PET-OMat-S (machine-learned potential) run on AgCuPdSn in R3m finished: lowest zone-center optical phonon frequency (negative if imaginary) = 37.07 cm^-1
PET-MAD-S 1.6 (machine-learned potential) run on Ge2Si in C2/m, (001) biaxial strain, ε = +0.5% finished: lowest zone-center optical phonon frequency (negative if imaginary) = 91.53 cm^-1
GGA-PBEsol run on AlSc2N3 in Immm (remark: doubtful) finished: lowest zone-center optical phonon frequency (negative if imaginary) = 125.2 cm^-1
PET-OMAD-S+D3(BJ) (machine-learned potential) run on ZnSnN2 in R-3m finished: lowest zone-center optical phonon frequency (negative if imaginary) = 111.4 cm^-1